{"compound": "atomic I adsorbed on Ru/Si-terminated CsCl-type RuSi(110) precovered with 3.1 PF3 per nm²", "system": "simulation cell of 0.97 nm² in the surface plane", "method": "RPBE//rev-vdW-DF2", "remark": "the same calculation in rev-vdW-DF2 missed its lab check on clean surfaces", "adsorption energy E_ads (negative = bound) [eV]": -1.87, "weakening of adsorption relative to the clean surface (positive if weaker) [eV]": 0.24}
{"compound": "ZrCl4 on GaAs(110) with every top Ga capped by one OH and every top As capped by one H", "system": "adsorbed as the whole molecule, 0.74 per square nanometre", "method": "rev-vdW-DF2//r2SCAN+rVV10", "remark": "not checked against measurements; the surface is metastable, as it has a lower form; at best metastable, as a reacted form is lower in r2SCAN+rVV10", "adsorption energy (negative if bound) [eV]": -1.45}
{"compound": "SiHCl3 adsorbed on the mixed cobalt/silicon-terminated (100) face of CoSi already covered with 3.4 CH2CHCH2 species per square nanometer", "system": "simulation cell of 1.17 nm² in the surface plane", "method": "RPBE//rev-vdW-DF2", "remark": "the same calculation in rev-vdW-DF2 missed its lab check on clean surfaces; the layer rearranges into a higher form than its reference, and a lower one may exist", "adsorption energy E_ads (negative = bound) [eV]": 1.09}
{"compound": "ZnEt2 adsorbed on bare monoclinic WO3(001)", "system": "adsorbed as the whole molecule, 0.92 per square nanometre", "method": "r2SCAN+rVV10", "remark": "not checked against measurements; the gap nearly closes, so it's sensitive to the cell and method; at best metastable, as a reacted form is lower in r2SCAN+rVV10", "adsorption energy (negative if bound) [eV]": -1.07}
{"compound": "HN(CH3)2 adsorbate on a Ni/Si-terminated NiSi(010) slab (bulk axes b < a < c)", "method": "rev-vdW-DF2", "remark": "this method missed its lab check", "adsorption energy E_ads (negative = bound) [eV]": -1.45, "ΔE_f (vs. CH4(g), NH3(g), H2(g)) [eV]": 0.44}
{"compound": "H2 adsorbate on Rh(211) precovered with acetylacetonate (acac) at an areal density of 2.2 nm⁻²", "system": "1.78 nm² cell, acac: acetylacetonate", "method": "r2SCAN+rVV10//rev-vdW-DF2", "remark": "the same calculation in rev-vdW-DF2 missed its lab check on clean surfaces; it may split as it lands; the slab's lower magnetic state isn't used", "adsorption energy E_ads (negative = bound) [eV]": -0.31}
{"compound": "SiH3N(CH3)2 on the Si-terminated (10-12) surface of NbSi2 precovered with 5.2 I/nm²", "system": "simulation cell of 1.53 nm² in the surface plane", "method": "r2SCAN+rVV10//rev-vdW-DF2", "remark": "the same calculation in rev-vdW-DF2 missed its lab check on clean surfaces; an adsorbed state may be short-lived", "adsorption energy E_ads (negative = bound) [eV]": -0.82}
{"compound": "GaEt3 adsorbed on bare rutile TiO2(110)", "system": "coverage 0.87 per nm², intact", "method": "r2SCAN+rVV10", "remark": "not checked against measurements; depends on the slab's thickness; at best metastable, as a reacted form is lower in r2SCAN+rVV10", "adsorption energy (negative if bound) [eV]": -1.37}